Computed values

We ran DFT-r2SCAN on Hf4Sn2Bi5Sb [#42] and found that its average bond length from Bi to its 5 closest atoms is 3.063 Å.